formula, symmetry, case, theory, result
Ta2InAl, #119, with the lattice vectors of Zr2InAl, r2SCAN, in-plane ρ0 × λ (⊥ c) 21.20 10⁻¹⁶ Ω m²; ρ × λ parallel to the c axis 7.589 10⁻¹⁶ Ω m²
Ca2LaInN, #123, -, PBEsol, in-plane ρ0 × λ (⊥ c) 18.16 10⁻¹⁶ Ω m²; ρ × λ parallel to the c axis 17.11 10⁻¹⁶ Ω m²; Voigt-Reuss-Hill Poisson ratio ν_VRH 0.243; vL (polycrystal) 4.699 km s⁻¹; transverse elastic wave velocity in the polycrystal 2.737 km s⁻¹; elastic-constant Debye temperature TD 312.6 K
Sc2SnO, #166, -, PBEsol, in-plane ρ0 × λ (⊥ c) 9.504 10⁻¹⁶ Ω m²; Voigt-Reuss-Hill Poisson ratio ν_VRH 0.280; vL (polycrystal) 5.768 km s⁻¹; transverse elastic wave velocity in the polycrystal 3.188 km s⁻¹; elastic-constant Debye temperature TD 416.6 K
Si3C, #115, (001) in-plane biaxial strain of -0.8%, PBEsol, in-plane ρ0 × λ (⊥ c) 31.05 10⁻¹⁶ Ω m²; strain energy 1.157 meV/atom; half-trace of the in-plane stress tensor (compression negative) -1.446 GPa
Hf2Pt3Al, #166, -, PBEsol, in-plane ρ0 × λ (⊥ c) 14.85 10⁻¹⁶ Ω m²; ρ × λ parallel to the c axis 11.65 10⁻¹⁶ Ω m²; Voigt-Reuss-Hill Poisson ratio ν_VRH 0.324; vL (polycrystal) 4.489 km s⁻¹; transverse elastic wave velocity in the polycrystal 2.290 km s⁻¹; elastic-constant Debye temperature TD 299.7 K
Ga2SbN2As, P3m1, -, PBEsol, in-plane ρ0 × λ (⊥ c) 24.34 10⁻¹⁶ Ω m²; ρ × λ parallel to the c axis 631.6 10⁻¹⁶ Ω m²; Voigt-Reuss-Hill Poisson ratio ν_VRH 0.328; vL (polycrystal) 4.807 km s⁻¹; transverse elastic wave velocity in the polycrystal 2.434 km s⁻¹; elastic-constant Debye temperature TD 315.3 K
LaLu2Zn, #99, with the lattice vectors of LaSc2Zn, r2SCAN, in-plane ρ0 × λ (⊥ c) 13.99 10⁻¹⁶ Ω m²; ρ × λ parallel to the c axis 27.58 10⁻¹⁶ Ω m²
Sr2RuCuSi2, #115, -, PBEsol, in-plane ρ0 × λ (⊥ c) 19.51 10⁻¹⁶ Ω m²; ρ × λ parallel to the c axis 29.64 10⁻¹⁶ Ω m²; Voigt-Reuss-Hill Poisson ratio ν_VRH 0.179; vL (polycrystal) 3.627 km s⁻¹; transverse elastic wave velocity in the polycrystal 2.268 km s⁻¹; elastic-constant Debye temperature TD 261.4 K
Ir3Pt, P4/mmm, -, PBEsol, in-plane ρ0 × λ (⊥ c) 4.268 10⁻¹⁶ Ω m²; ρ × λ parallel to the c axis 6.225 10⁻¹⁶ Ω m²
BaZrPt, #129, -, PBEsol, in-plane ρ0 × λ (⊥ c) 13.04 10⁻¹⁶ Ω m²; ρ × λ parallel to the c axis 21.47 10⁻¹⁶ Ω m²; Voigt-Reuss-Hill Poisson ratio ν_VRH 0.336; vL (polycrystal) 3.188 km s⁻¹; transverse elastic wave velocity in the polycrystal 1.586 km s⁻¹; elastic-constant Debye temperature TD 175.1 K
AuGe, #194, -, AM05, in-plane ρ0 × λ (⊥ c) 9.514 10⁻¹⁶ Ω m²; ρ × λ parallel to the c axis 10.88 10⁻¹⁶ Ω m²
TaInS2, P-6m2, "+2.4% uniaxial strain along [0001], other dimensions held", PBEsol, in-plane ρ0 × λ (⊥ c) 18.59 10⁻¹⁶ Ω m²; ρ × λ parallel to the c axis 32.52 10⁻¹⁶ Ω m²; stress along the uniaxial loading direction (positive for tension) 2.961 GPa
WPd4, #87, -, PBEsol, in-plane ρ0 × λ (⊥ c) 11.92 10⁻¹⁶ Ω m²; ρ × λ parallel to the c axis 10.55 10⁻¹⁶ Ω m²; Voigt-Reuss-Hill Poisson ratio ν_VRH 0.327; vL (polycrystal) 5.179 km s⁻¹; transverse elastic wave velocity in the polycrystal 2.629 km s⁻¹; elastic-constant Debye temperature TD 359.5 K
TaMoGa, #107, -, r2SCAN, in-plane ρ0 × λ (⊥ c) 31.07 10⁻¹⁶ Ω m²; ρ × λ parallel to the c axis 21.41 10⁻¹⁶ Ω m²
SrNbIr2Al, #119, -, PBEsol, in-plane ρ0 × λ (⊥ c) 16.17 10⁻¹⁶ Ω m²; ρ × λ parallel to the c axis 16.75 10⁻¹⁶ Ω m²; Voigt-Reuss-Hill Poisson ratio ν_VRH 0.388; vL (polycrystal) 4.276 km s⁻¹; transverse elastic wave velocity in the polycrystal 1.828 km s⁻¹; elastic-constant Debye temperature TD 227.9 K
Zr2NbRh, P4/mmm, on the lattice of Zr2NbAu, r2SCAN, in-plane ρ0 × λ (⊥ c) 8.124 10⁻¹⁶ Ω m²; ρ × λ parallel to the c axis 12.08 10⁻¹⁶ Ω m²